Calculated properties

With r2SCAN meta-GGA, we obtain for K2Ge(OH)6 (R-3) a mh* (ab plane) of 14 m_0 and a mh* along c of 6.1 m_0. Calculations on HgVTeO6 (C2/c) with r2SCAN meta-GGA yield an effective hole mass parallel to b of 7.3 m_0, a mh at 18° to the (100) plane normal of 20 m_0 and a m* of holes at 18° from the c-axis of 42 m_0. With r²SCAN+rVV10, we obtain for Tl2YGaBr6 (R3) an atomic volume of 34.5 Å3/atom. With r²SCAN+rVV10, we obtain for AlNbBr8 (Cmcm) a band-gap shift per unit pressure of -111 meV/GPa, a calculated dE_g/d ln V of 1.23 eV, a calculated direct band gap deformation potential ∂Eg,dir/∂ln V of 1.22 eV and an incompressibility K of 11.1 GPa.